Computed values

| formula | system | functional | remark | quadrupole coupling C_Q of ⁶⁷Zn [MHz] |
|---|---|---|---|---|
| a-InGaZnO4 (cooling rate 3 K/ps) | Zn atom (bonded to 4 O; 3.77 Å from the defect) at interstitial H (charge -1; as H on metal; nearest metals Ga at 1.7 Å, Zn at 1.9 Å, Ga at 2.4 Å, Ga at 2.6 Å and Ga at 3.2 Å) | LAK on r²SCAN geometries | such values missed their lab check; a learned potential made the glass; usually not the lowest form at this charge | 15.3 |